DFT results

WC run on tetragonal V4Mo3Co (#123) finished: magnetization M = 0.13 μB/atom
DFT (LDA) run on trigonal Ti3S4Te2 (#164) finished: density of states within about 0.2 eV of the Fermi energy = 0.390 states/eV per atom
DFT-HSE06 run on monoclinic TiSSe (#9) finished: calculated energy gap = 1.98 eV
SevenNet-l3i5+D3(BJ) (machine-learned potential) run on cubic xenon (#225) finished: V/N = 62.4 Å3/atom
DFT-r2SCAN run on Cu (Fm-3m), -1.5% uniaxial strain along [001] finished: D_calc = 9.218 g cm⁻³, mean nearest-neighbour (NN) spacing = 2.521 Å, minimum first-shell distance around Cu = 2.521 Å, first-shell Cu bond distance (max.) = 2.548 Å, mean strain normal to the load axis = 0.634 % [expt.: unstrained Cu (fcc, Fm-3m): density = 8.93 g/cm³]
vdW-DF-C09 run on orthorhombic Li2SnTe3 (#44) finished: V/N = 32.3 Å3/atom
HSE12 run on orthorhombic Ag4Co (#72) finished: magnetization M = 0.44 μB/atom
MACE-MPA-0 (machine-learned potential) run on NpCuSbO (P4/nmm) finished: V/N = 18.4 Å3/atom